DFT results

At the DFT (PBEsol) level, Ag₂As₂BaMgO₈ in P3̄ shows a single-crystal elastic constant C33 of 113.8 GPa, a single-crystal elastic constant C44 of 31.70 GPa, a ν_VRH of 0.322, a longitudinal wave velocity of the polycrystalline aggregate of 4.850 km/s, a shear sound speed (polycrystalline) of 2.485 km/s and a Debye temperature (elastic) of 348.6 K.
At the r2SCAN meta-GGA level, Cu2NiSn in P4/nmm shows a single-crystal elastic constant C33 of 161.9 GPa, a single-crystal elastic constant C44 of 76.08 GPa, a ν_VRH of 0.369, a longitudinal wave velocity of the polycrystalline aggregate of 4.623 km/s, a shear sound speed (polycrystalline) of 2.107 km/s and a Debye temperature (elastic) of 297.1 K.
At the DFT (PBEsol) level, C₃Nb₂Ta₄ in P3m1 shows a single-crystal elastic constant C33 of 498.2 GPa, a single-crystal elastic constant C44 of 119.3 GPa, a ν_VRH of 0.277, a longitudinal wave velocity of the polycrystalline aggregate of 5.883 km/s, a shear sound speed (polycrystalline) of 3.269 km/s and a Debye temperature (elastic) of 453.2 K.
According to HSE06+D3, At₂Mg in P3̄m1 has a single-crystal elastic constant C33 of 12.92 GPa, a single-crystal elastic constant C44 of 2.62 GPa and a ν_VRH of 0.269.
According to DFT (PBEsol), Cd₂SiTe₄ in I4̄2m (using the Hg₂SiTe₄ cell parameters) has a single-crystal elastic constant C33 of 33.76 GPa, a single-crystal elastic constant C44 of 19.44 GPa, a ν_VRH of 0.300, a longitudinal wave velocity of the polycrystalline aggregate of 2.795 km/s, a shear sound speed (polycrystalline) of 1.494 km/s and a Debye temperature (elastic) of 154.7 K.
According to DFT (PBEsol), Al₄Pd₂Sc₃ in P6̄ has a single-crystal elastic constant C33 of 115.9 GPa, a single-crystal elastic constant C44 of 86.64 GPa, a ν_VRH of 0.280, a longitudinal wave velocity of the polycrystalline aggregate of 6.090 km/s, a shear sound speed (polycrystalline) of 3.365 km/s and a Debye temperature (elastic) of 429.8 K.
According to HSE06 hybrid DFT, Ga₂Ir₃Ta in P4/mmm (at 5 GPa) has a single-crystal elastic constant C33 of 452.2 GPa, a single-crystal elastic constant C44 of 143.1 GPa, a ν_VRH of 0.305, a longitudinal wave velocity of the polycrystalline aggregate of 5.197 km/s, a shear sound speed (polycrystalline) of 2.751 km/s and a Debye temperature (elastic) of 378.8 K.
According to DFT (PBEsol), B₄CrCuNb₄ in P4/m has a single-crystal elastic constant C33 of 453.3 GPa, a single-crystal elastic constant C44 of 226.1 GPa, a ν_VRH of 0.226, a longitudinal wave velocity of the polycrystalline aggregate of 8.001 km/s, a shear sound speed (polycrystalline) of 4.760 km/s and a Debye temperature (elastic) of 700.5 K.
At the DFT (PBEsol) level, Ge₂Hf₂Nb in P4/mbm shows a single-crystal elastic constant C33 of 235.0 GPa, a single-crystal elastic constant C44 of 119.7 GPa, a ν_VRH of 0.239, a longitudinal wave velocity of the polycrystalline aggregate of 5.135 km/s, a shear sound speed (polycrystalline) of 3.006 km/s and a Debye temperature (elastic) of 381.4 K.
According to r2SCAN meta-GGA, Al₄NiRhRu₂ in P4mm has a single-crystal elastic constant C33 of 360.1 GPa, a single-crystal elastic constant C44 of 121.3 GPa, a ν_VRH of 0.261, a longitudinal wave velocity of the polycrystalline aggregate of 6.896 km/s, a shear sound speed (polycrystalline) of 3.925 km/s and a Debye temperature (elastic) of 553.7 K.
At the HSE06 hybrid DFT level, CoHf₃SSeTi₃ in P6̄ shows a single-crystal elastic constant C33 of 265.1 GPa, a single-crystal elastic constant C44 of 111.0 GPa, a ν_VRH of 0.252, a longitudinal wave velocity of the polycrystalline aggregate of 5.340 km/s, a shear sound speed (polycrystalline) of 3.077 km/s and a Debye temperature (elastic) of 401.6 K.
According to r2SCAN meta-GGA, Ag2B in P63/mmc has a single-crystal elastic constant C33 of 171.1 GPa, a single-crystal elastic constant C44 of 53.29 GPa, a ν_VRH of 0.374, a longitudinal wave velocity of the polycrystalline aggregate of 4.169 km/s, a shear sound speed (polycrystalline) of 1.871 km/s and a Debye temperature (elastic) of 259.2 K.
At the DFT (PBEsol) level, MgPd₂SrZn in I4̄m2 shows a single-crystal elastic constant C33 of 114.3 GPa, a single-crystal elastic constant C44 of 32.10 GPa, a ν_VRH of 0.341, a longitudinal wave velocity of the polycrystalline aggregate of 4.160 km/s, a shear sound speed (polycrystalline) of 2.044 km/s and a Debye temperature (elastic) of 250.6 K.
According to r2SCAN meta-GGA, PbTl2Se2O8 in R-3m has a single-crystal elastic constant C33 of 52.71 GPa, a single-crystal elastic constant C44 of 13.03 GPa, a ν_VRH of 0.362, a longitudinal wave velocity of the polycrystalline aggregate of 2.739 km/s, a shear sound speed (polycrystalline) of 1.275 km/s and a Debye temperature (elastic) of 167.9 K.
According to PBEsol+U+D3(BJ), AgF₄La in P4/mmm has a single-crystal elastic constant C33 of 104.9 GPa, a single-crystal elastic constant C44 of 17.66 GPa, a ν_VRH of 0.357, a longitudinal wave velocity of the polycrystalline aggregate of 4.508 km/s, a shear sound speed (polycrystalline) of 2.126 km/s and a Debye temperature (elastic) of 286.7 K.
According to r2SCAN meta-GGA, CaGaPt₂Zn in P4/nmm has a single-crystal elastic constant C33 of 173.3 GPa, a single-crystal elastic constant C44 of 32.55 GPa, a ν_VRH of 0.372, a longitudinal wave velocity of the polycrystalline aggregate of 3.961 km/s, a shear sound speed (polycrystalline) of 1.789 km/s and a Debye temperature (elastic) of 227.6 K.
At the r2SCAN meta-GGA level, CSiZr₂ in P6₃/mmc shows a single-crystal elastic constant C33 of 285.3 GPa, a single-crystal elastic constant C44 of 117.8 GPa, a ν_VRH of 0.238, a longitudinal wave velocity of the polycrystalline aggregate of 7.162 km/s, a shear sound speed (polycrystalline) of 4.202 km/s and a Debye temperature (elastic) of 547.9 K.
At the r2SCAN meta-GGA level, Gd₃MgO in R3̄m shows a single-crystal elastic constant C33 of 124.5 GPa, a single-crystal elastic constant C44 of 40.49 GPa, a largest on-site spin moment of 7.133 μB, a ν_VRH of 0.246, a longitudinal wave velocity of the polycrystalline aggregate of 4.106 km/s and a shear sound speed (polycrystalline) of 2.384 km/s.
At the r2SCAN meta-GGA level, CaCu in P6₃/mmc (using the SrCu cell parameters) shows a single-crystal elastic constant C33 of 8.72 GPa, a single-crystal elastic constant C44 of 3.66 GPa, a ν_VRH of 0.177, a longitudinal wave velocity of the polycrystalline aggregate of 2.768 km/s, a shear sound speed (polycrystalline) of 1.734 km/s and a Debye temperature (elastic) of 180.7 K.
According to r2SCAN meta-GGA, As₂PSc₄Se in P4/mmm has a single-crystal elastic constant C33 of 213.8 GPa, a single-crystal elastic constant C44 of 53.05 GPa, a ν_VRH of 0.222, a longitudinal wave velocity of the polycrystalline aggregate of 6.321 km/s, a shear sound speed (polycrystalline) of 3.779 km/s and a Debye temperature (elastic) of 458.9 K.
At the DFT (PBEsol) level, zirconium digermanide in P6₂22 shows a single-crystal elastic constant C33 of 324.9 GPa, a single-crystal elastic constant C44 of 69.22 GPa, a ν_VRH of 0.211, a longitudinal wave velocity of the polycrystalline aggregate of 5.754 km/s, a shear sound speed (polycrystalline) of 3.481 km/s and a Debye temperature (elastic) of 440.3 K.
According to DFT (PBEsol), Cl₅Cs₂Sc in P4/mmm has a single-crystal elastic constant C33 of 54.35 GPa, a single-crystal elastic constant C44 of 6.21 GPa, a ν_VRH of 0.254, a longitudinal wave velocity of the polycrystalline aggregate of 2.735 km/s, a shear sound speed (polycrystalline) of 1.570 km/s and a Debye temperature (elastic) of 160.1 K.
At the DFT (PBEsol) level, La₂Pd₂Sn in P4/mbm shows a single-crystal elastic constant C33 of 114.5 GPa, a single-crystal elastic constant C44 of 38.08 GPa, a ν_VRH of 0.337, a longitudinal wave velocity of the polycrystalline aggregate of 3.838 km/s, a shear sound speed (polycrystalline) of 1.902 km/s and a Debye temperature (elastic) of 220.9 K.
At the HSE06 hybrid DFT level, BaGe₂IrPb in I4mm shows a single-crystal elastic constant C33 of 144.1 GPa, a single-crystal elastic constant C44 of 32.64 GPa, a ν_VRH of 0.285, a longitudinal wave velocity of the polycrystalline aggregate of 3.823 km/s, a shear sound speed (polycrystalline) of 2.094 km/s and a Debye temperature (elastic) of 242.5 K.